With r²SCAN with HSE06 band edges, we obtain for Al on BAs(110) (remark: this method failed a lab check: a barrier's change between two contacts on one III–V crystal; this method failed a lab check: a barrier's change between two nitrides or other such compounds on Si or Ge) an electron barrier of 1.57 eV and a hole barrier of 0.196 eV.
With r²SCAN+rVV10, we obtain for a cubic Si(110)/tetragonal ScVO4(101) junction a work of separation of 1.04 J/m², a shortest distance across of 1.73 Å and an interface dipole of 1.29 eV.
With r²SCAN+rVV10 with HSE06 band edges, we obtain for Im-3m Li(100) on P213 RuSi(100) (remark: this method failed a lab check: a barrier's change between two metals on one substrate) an electron barrier of 0.428 eV and a hole barrier of 0.268 eV.
With r²SCAN+rVV10, we obtain for a Sn(100) coating on KBr(001) (rock salt type) a spacing of 3.57 Å.
With r²SCAN+rVV10 with HSE06 band edges, we obtain for the hexagonal MgMoN2(10-10)/monoclinic ScAl3N4(010) [wurtzite (11-20)] heterojunction, lattice match 2 a valence offset (film less substrate) of 3.25 eV and a conduction offset (film less substrate) of -0.509 eV.
With r²SCAN+rVV10, we obtain for a tetragonal ZnIn2Se4(001)/rhombohedral Ba3As2O8(01-15) junction a work of separation of 0.647 J/m², a shortest distance across of 2.13 Å and an interface dipole of 1.23 eV.
With r²SCAN+rVV10, we obtain for a trigonal Co2AlSi2(11-20)/orthorhombic TiSi(001) junction a work of separation of 2.67 J/m², a shortest distance across of 2.30 Å and a contact potential of 1.04 eV.
With r²SCAN+rVV10, we obtain for a cubic YN(100)/tetragonal AlGaAs2(001) [zincblende (100)] junction a work of separation of 1.20 J/m², a shortest distance across of 1.94 Å and an interface dipole of -1.93 eV.